Calculated properties

With LAK + Boltzmann transport with a constant mean free path, we obtain for tantalum trisulfide (C2/m, monoclinic) (r2SCAN-optimized geometry with lattice parameters b < c < a) (remark: the same calculation in r2SCAN missed its lab check; without dispersion, so weakly bound layers or chains may lie too far apart; the mean Hall coefficient's sign depends on the scattering that is assumed; may not be converged; so anisotropic that a polycrystal's value can lie far from the mean; numerically unsure, as it hardly conducts in one direction) a Hall carrier density at 295 K from the absolute value of the average Hall coefficient of 0.404 ×10²² cm⁻³.